Crystal & Space group & Case & Functional & Result \\
\hline
ZrSi$_2$ & No. 63 & C49, cell axes c < a < b, [100] tensile loading with transverse stresses relaxed to zero & r²SCAN & length of the most stretched Si–Si bond at 0% tensile strain 2.600 Å; length of the most stretched Si–Si bond at 1% tensile strain 2.610 Å; length of the most stretched Si–Si bond at 2.5% tensile strain 2.626 Å; length of the most stretched Si–Si bond at 5% tensile strain 2.653 Å; length of the most stretched Si–Si bond at 7.5% tensile strain 2.679 Å \\
NiSi$_2$ & No. 225 & fluorite structure, uniaxial tension along [100], all other stress components relaxed & r²SCAN & length of the most stretched Si–Si bond at 0% tensile strain 2.692 Å; length of the most stretched Si–Si bond at 1% tensile strain 2.719 Å; length of the most stretched Si–Si bond at 2.5% tensile strain 2.759 Å; length of the most stretched Si–Si bond at 5% tensile strain 2.826 Å; length of the most stretched Si–Si bond at 7.5% tensile strain 2.894 Å; length of the most stretched Si–Si bond at 10% tensile strain 2.961 Å \\
TaSi$_2$ & No. 180 & C40 structure, uniaxial tension along [0001], all other stress components relaxed & r²SCAN & length of the most stretched Si–Si bond at 0% tensile strain 2.547 Å; length of the most stretched Si–Si bond at 1% tensile strain 2.566 Å; length of the most stretched Si–Si bond at 2.5% tensile strain 2.595 Å; length of the most stretched Si–Si bond at 5% tensile strain 2.643 Å; length of the most stretched Si–Si bond at 7.5% tensile strain 2.690 Å; length of the most stretched Si–Si bond at 10% tensile strain 2.738 Å \\
CoSi$_2$ & No. 225 & fluorite structure, (111)[1$\bar{1}$0] shear, other stress components relaxed & r²SCAN & d(Si–Si) (most elongated Si–Si bond, shear strain γ = 0%) 2.656 Å; d(Si–Si) (most elongated Si–Si bond, shear strain γ = 1.4%) 2.681 Å; d(Si–Si) (most elongated Si–Si bond, shear strain γ = 3.5%) 2.723 Å; d(Si–Si) (most elongated Si–Si bond, shear strain γ = 7%) 2.803 Å; d(Si–Si) (most elongated Si–Si bond, shear strain γ = 10.5%) 2.905 Å \\